Calculated properties

Compound, Symmetry, Case, Functional, Result
MnAu₃Ga, P2₁/m, NSP calculation, PBEsol, average DOS within approximately ±0.2 eV of the Fermi level 1.534 states/eV per atom; energy relative to the FM-initialized state 1508 meV per Mn atom
Pd₃Al, I4/mmm, -, r2SCAN, average DOS within approximately ±0.2 eV of the Fermi level 0.429 states/eV per atom; average vF 5.788 10⁵ m/s; relative energy E_rel (reference: Pm3̄m structure) -7.11 meV/atom
TiPd2Co, P4/mmm, -, MS2, average DOS within approximately ±0.2 eV of the Fermi level 0.365 states/eV per atom; average vF 3.045 10⁵ m/s; DOS spin polarization near EF -85.08 %; highest spin magnetic moment among all atomic sites 1.447 μ_B
Nb, Pm3̄n, -, PBEsol, average DOS within approximately ±0.2 eV of the Fermi level 1.427 states/eV per atom
Ti₂NbN₃, Immm, ε_biax = -3% in the (010) plane, LAK, average DOS within approximately ±0.2 eV of the Fermi level 0.401 states/eV per atom
Ta₈Ni, I4/mmm, -, SOGGA, average DOS within approximately ±0.2 eV of the Fermi level 0.872 states/eV per atom
NiAgBr₆, C2/m, -, mBEEF, average DOS within approximately ±0.2 eV of the Fermi level 0.543 states/eV per atom
MnNi₅Fe₂, I4/mmm, -, rev-vdW-DF2+SOC, average DOS within approximately ±0.2 eV of the Fermi level 0.881 states/eV per atom; highest spin magnetic moment among all atomic sites 3.138 μ_B; magnitude of the largest atomic orbital magnetic moment 0.053 μ_B
ordered MnSn₀.₅Ge₀.₅, I4mm, -, r²SCAN+SOC, average DOS within approximately ±0.2 eV of the Fermi level 0.607 states/eV per atom; average vF 1.269 10⁵ m/s
CoPt₇, Fm3̄m, -, LDA, average DOS within approximately ±0.2 eV of the Fermi level 1.659 states/eV per atom; DOS spin polarization near EF -26.97 %; highest spin magnetic moment among all atomic sites 1.992 μ_B
FePt₃Mg₂, P4/mmm, -, HSE06, average DOS within approximately ±0.2 eV of the Fermi level 0.388 states/eV per atom; DOS spin polarization near EF -35.82 %; highest spin magnetic moment among all atomic sites 3.701 μ_B
CdO, Fm3̄m, ε_biax = +0.8% in the (001) plane, r2SCAN, average DOS within approximately ±0.2 eV of the Fermi level 0.053 states/eV per atom; strain energy Es 1.024 meV/atom; ⟨σ∥⟩ (tension positive) 1.688 GPa